DFT results

[r2SCAN+rVV10] a-SiO₂ surface, OH coverage 4.1 nm⁻², reaction O-H* + SiMe3(NMe2) → O-SiMe2(NMe2)* + CH4 (first ligand exchange), lateral cell area of 1.45 nm² (remark: one patch of a glass that a learned potential made): ZPE contribution to the surface reaction barrier E_a, referenced to the adsorbed reactant = 0.03 eV, ZPE contribution to the saddle-point energy relative to the separated reactants = 0.03 eV, change in zero-point energy on adsorption, before reaction = 0.00 eV, ΔE_ZPE of the overall reaction, from separated reactants to separated products = -0.02 eV
[r2SCAN+rVV10] H-passivated Si(001)-(2×1) with +1.5% biaxial in-plane strain, reaction Ge2H6(g) + H* → GeH3* + GeH4(g) (exchange with a surface group; the molecule's Ge atom gives one of its own H atoms to the leaving group, and takes the surface's) at a surface Si atom, lateral cell area of 2.44 nm²: ZPE contribution to the surface reaction barrier E_a, referenced to the adsorbed reactant = -0.10 eV, ZPE contribution to the saddle-point energy relative to the separated reactants = -0.07 eV, change in zero-point energy on adsorption, before reaction = 0.02 eV, ΔE_ZPE of the overall reaction, from separated reactants to separated products = -0.02 eV